At the r²SCAN level, the Si adatom on the Si-terminated (112) surface of C11b WSi2 (surface atoms displaced to the lowest-energy structure found in the as-cut cell) (remark: not checked against measurements; this form of the face wouldn't be stable in equilibrium) shows a Vineyard pre-exponential factor of the jump rate along [11-1] of 3.9 THz and a magnitude of the imaginary frequency at the saddle point, along [11-1] of 4.0 THz. At the DD-r2SCAN level, the vacancy-gallium pair (V_O–Ga_Hf) in ZrHfO4 in Pc, monoclinic (on the O sublattice with 2 Hf and 1 Zr neighbours, average bond length 2.11 Å, total magnetization 1 μB for q = 0 and 0 μB for q = -1) (remark: one charge is never the lowest (negative U); such values missed their lab check) shows a Franck–Condon relaxation energy in charge state 0 after a vertical transition from charge state -1 of 1.78 eV and a Franck–Condon relaxation energy in charge state -1 after a vertical transition from charge state 0 of 1.62 eV. At the LAK on r2SCAN geometries level, a Ga atom (with a share of the trapped electrons; neighbours O at 1.86, 1.90 and 1.98 Å; nearest metal Ga at 2.43 Å; 1.47 Å from the defect) at an O vacancy (charge 0; the missing O was bonded to 2 Ga and 1 Zn; nearest metals Ga at 1.5 Å, Ga at 1.6 Å, Zn at 2.4 Å, Ga at 3.3 Å and Zn at 3.5 Å) in amorphous oxide with a metal composition of In:Ga:Zn = 1:3:6 (remark: such values missed their lab check; a learned potential made the glass) shows a gallium-71 quadrupolar coupling C_Q of -22.5 MHz and an electric field gradient asymmetry parameter of 0.72. According to r2SCAN+rVV10, MoO2Cl2 on OH/H-terminated GaN(10-10), one OH per top Ga and one H per top N (molecularly adsorbed at 1.01 per nm²) has a shortest bond from adsorbate Mo to surface O of 2.31 Å, a shortest hydrogen bond donated by surface N-H groups, H···Cl distance of 2.54 Å, a largest change in molybdenum-chlorine bond length on adsorption of 0.185 Å and a largest change in molybdenum-oxygen bond length on adsorption of 0.004 Å. According to RPBE ΔSCF on r2SCAN+rVV10 geometries, a Co atom (in C6H5CoO; bonded to 6 C, and to 2 Pd of the surface) of the adsorbed product of the step CoCp(CO)2 → Co(C5H5)(CO)* + CO* on Pd(111) (clean surface) (coverage = 0.95/nm2) (remark: its lab check passed, but had no case like this; may be in another magnetic state; its calibration, in a metal, may not carry over; the product may have lower forms; less sure for a transition metal in a compound) has a BE(Co 2p3/2) relative to the Fermi edge with single-line experimental calibration of 778.53 eV. According to r²SCAN, an O atom (bonded to 2 In and 2 Zn; 3.29 Å from the defect) at interstitial H (charge +1; as a hydroxyl; nearest metals In at 2.5 Å, In at 2.7 Å, In at 2.8 Å, Zn at 2.9 Å and Zn at 3.1 Å) in amorphous oxide with a metal composition of In:Ga:Zn = 2:1:3 (remark: such values missed their lab check; a learned potential made the glass) has a ¹⁷O C_Q of -2.83 MHz and an electric field gradient asymmetry parameter of 0.23. At the HSE06 level, the hydrogen-nitrogen pair (H_i–N_O) in c-In2O3 (N↑ − N↓ equivalent to 1 μB at q = +3 and 0 μB at q = +2, higher-lying local minimum at q = +3) (remark: it has rearranged away from the named sites; one charge is never the lowest (negative U); the pair isn't bound at some charges; one vibration describes it poorly; such barriers missed their lab check, and real ones can be far lower) shows a classical electron trapping barrier from configuration-coordinate potential energy curves, defect charge +3 before capture of 0.09 eV and an E_b (Marcus), electron capture, q = +3 of 0.10 eV. At the HSE06 level, interstitial Au in Al8SbAs7 in F-43m (an ordered alloy) (remark: a lower state may be missing; a further charge may be stable; this method missed its lab check) shows a highest stable charge state of 1 e and a minimum stable charge state of -1 e. According to PBEsol on rescaled r2SCAN geometries (VASP), Zn_Al at the ISF on the (111) plane in AlN in F-43m, cubic (charge state -1, relative to its bulk site on the lower-energy side of the polar fault) (remark: not checked against measurements; uncertain by about 0.02 eV from the potential step across the fault) has a relative energy of the site with local hexagonal stacking 0.3 Å from the fault midplane on the cation-face side of 0.379 eV, a site energy at 2.2 Å from the fault center toward the anion face (hexagonal stacking) of 0.094 eV and a site energy E_site in cubic (ABC) stacking at a distance of 4.7 Å from the central plane of the fault in the anion-face direction of -0.003 eV. At the HSE06 level, the scandium-boron pair (Sc_Mg–B_Mg) in periclase (MgO) (charge -1, spin 1/2, about Cs symmetry, nucleus: Mg with 6 O at 2.01 to 2.40 Å and 1 B at 2.33 Å, 2.33 Å from the atom with the most spin, mean of 2 alike) (remark: the isotropic part lacks core polarization) shows a smallest-magnitude principal value of the ²⁵Mg hyperfine tensor of -5.00 MHz, a ²⁵Mg HFC principal component A_ii (middle in magnitude) of -5.05 MHz and a principal value of A(²⁵Mg) with the greatest magnitude of -7.02 MHz. According to rev-vdW-DF2, Hf_B in free-standing monolayer h-BN (remark: the conduction band edge is a weakly bound state; such values missed their lab check) has a transition level ε(+/0) measured down from the CBM of 3.05 eV. At the RPBE level, Ta diffusion along the coincidence interface of Rh(111) with Ti-terminated TiN(111) (matched at 16:13 surface cells, rotated by 13.9°, TiN strained by -0.4% and -0.4%) (remark: the same calculation in r2SCAN missed its lab check; an idealized interface) shows an energy of substitutional Ta relative to the lowest-energy Ta configuration there of 0.00 eV. At the HSE06 ΔSCF on r2SCAN geometries level, Hf on Si's site next to O on N's site in beta-Si3N4 in P63/m (charge +1, on the N site with 3 Si at 1.73 Å, atom: O with 2 Si at 1.72 to 1.73 Å and 1 Hf at 2.04 Å, part of the defect) (remark: such values missed their lab check) shows an O 1s core-level binding energy shift relative to substitutional O on the N site in charge state +1 of -0.51 eV. At the PW6B95-D3(BJ)//ωB97X-D3(BJ) level, the reactant complex of the gas-phase ligand exchange PtH(CH3)(cod) + BH3 → PtH2(cod) + BH2CH3 (singlet; cod: 1,5-cyclooctadiene) (remark: not checked against measurements) shows a ΔH_298 with respect to the isolated reactants of -118.9 kJ mol⁻¹. According to rev-vdW-DF2//r2SCAN+rVV10, the etch step (*Si)2SiBr2 + Br2(g) → (*Si)SiBr3 + *SiBr (Br2 breaking the Si-Si back bond; once the site has reacted with 1 HBr) on H-terminated Si(111) with one H per top-layer Si atom (surface area of 1.15 nm² per cell) (remark: not checked against measurements) has an adsorption energy of the reactant in the initial state, negative when bound of -0.42 eV. According to r2SCAN+rVV10, HBr-covered GaAs(110) (6.7 HBr/nm², initially bare) (surface area of 1.35 nm² per cell) (remark: a rebuilt layer, which a real surface needn't reach; from a provisional projection) has an initial mean ICOHP of intact Ga–As backbonds, surface Ga later bonded to 1 added Br of -5.17 eV and a post-modification mean ICOHP of surviving back bonds to As at surface Ga bonded to 1 added Br of -4.98 eV.